{"formula": "SrMg3SnN4", "sg": "Cm", "xc": "MS-PBEl", "calculated Eg^dir [eV]": 1.101}
{"formula": "Br2 O6 Sb4 Sr1", "sg": "I4/mmm, #139", "case": "-0.75% biaxial strain in the (001) plane", "xc": "r2SCAN+D3(BJ)", "calculated Eg^dir [eV]": 1.017}
{"formula": "P2 Se6 Sn3", "sg": "P3̄, #147", "case": "on the lattice of Sn3As2Se6", "xc": "HSE", "calculated Eg^dir [eV]": 1.247}
{"formula": "C2 N2 Te2 Zn1", "sg": "C2/m, #12", "case": "at 0.5 GPa", "xc": "HSE06+D3", "calculated Eg^dir [eV]": 2.206}